{"compound": "Ga4Al2N5P", "space_group": "#8", "system": "at a pressure of 6 GPa", "method": "r²SCAN", "unit-cell edge length a [angstrom]": 12.01, "cell length b [angstrom]": 3.236, "c [angstrom]": 7.688, "mass density [g/cm^3]": 4.997, "mean distance to the closest neighbouring atom [angstrom]": 1.941, "shortest P nearest-neighbour distance [angstrom]": 2.181}
{"compound": "HfSe3", "space_group": "#11", "system": "uniaxial strain ε = +0.75% along [010]", "method": "r2SCAN+D3(BJ)", "calculated lowest direct bandgap [eV]": 0.890}
{"compound": "TeAsI", "space_group": "#11", "method": "HSE06+D3", "calculated Eg [eV]": 1.3}
{"compound": "Ba2AlO3Br", "space_group": "#129", "method": "HSE", "calculated lowest direct bandgap [eV]": 4.968, "mh* (harmonic average over directions) [m_e]": 1.534}
{"compound": "NbPt3", "space_group": "#139", "system": "(001) in-plane biaxial strain of +2.4%", "method": "r²SCAN", "remark": "doubtful: the average over energy may be far from the value at the Fermi level itself, and can even change the other way", "mean density of states in a window of roughly ±0.2 eV centred on EF [states/eV per atom]": 0.442}
{"compound": "NiCo6Al", "space_group": "#123", "method": "HSE", "magnetic moment [Bohr magnetons per atom]": 1.5}
{"compound": "Mg2CdHgTe4", "space_group": "I-4", "method": "HSE", "calculated lowest direct bandgap [eV]": 1.925, "mh* (harmonic average over directions) [m_e]": 0.303}
{"compound": "Y4Pb3Si5", "space_group": "#5", "method": "r²SCAN", "volume [Å^3/atom]": 24}
{"compound": "URhGa5", "space_group": "#123", "method": "HSEsol", "calculated Eg [eV]": 0.0}
{"compound": "Sn3GeSi2", "space_group": "#20", "method": "HSE", "calculated Eg [eV]": 0.9}
{"compound": "GaAlBAs3", "space_group": "#8", "method": "GGA-PBEsol", "remark": "without LO-TO splitting", "maximum zone-center phonon frequency (no LO-TO splitting) [cm⁻¹]": 603}
{"compound": "Au3Bi3Te5Se", "space_group": "#8", "method": "HISS", "remark": "doubtful: the cells may differ in a second way, such as a distortion that only some of them made, so their differences needn't come from the stated change", "volume [Å^3/atom]": 31}